DFT results

RhO on the (111) surface of rhodium | RPBE//rev-vdW-DF2 (remark: the same calculation in rev-vdW-DF2 missed its lab check) | formation energy (against Rh(s), H2O(g) and H2(g)): 2.26 eV